Calculated properties

1. La2YAl3O9 [Cmmm, No. 65]: LAK (remark: doubtful: it includes the strain energy of another functional's geometry) formation energy -3.62 eV atom⁻¹
2. LiAlPCl [R3m, No. 160]: DFT-LDA formation energy -0.34 eV atom⁻¹
3. NiO2 [Cmcm]: GGA-PBE (remark: doubtful: it includes the strain energy of another functional's geometry) formation energy -0.49 eV atom⁻¹
4. NiMn [R-3m, No. 166]: SevenNet-l3i5 (machine-learned potential) formation energy 0.06 eV atom⁻¹
5. CaFeAlO4 [Ccc2, No. 37]: PBE+U formation energy -2.73 eV atom⁻¹
6. AgCuNiSn [F-43m]: GGA-PBEsol formation energy 0.03 eV atom⁻¹
7. ordered W0.5Mo0.5S2 [R3m, No. 160]: optB88-vdW formation energy -1.18 eV atom⁻¹
8. LaYO3 [P21/m]: MACE-MPA-0 (machine-learned potential) formation energy -3.61 eV atom⁻¹